[DFT-PBEsol] CsBrF4 (C2/m), S_Br (site 2 of 2), 1/4 substitution: calculated widest gap near the Fermi level = 1.304 eV, calculated gap between filled and empty levels = 1.304 eV
[DFT-PBEsol] SnSSe, neutral V_Sn (next to 4 S and 2 Se) in a sheet, supercell size: 27 atoms: calculated widest gap near the Fermi level = 1.308 eV, calculated gap between filled and empty levels = 1.308 eV
[DFT-PBEsol] anti-Ruddlesden–Popper Ca4Bi2O(100) slab, 11.7 Å thick: work function = 3.32 eV
[DFT-PBE] ordered GaSe0.5S0.5, neutral Ga_Se in a sheet, supercell size: 36 atoms (remark: doubtful): net spin moment of the cell = 1 μB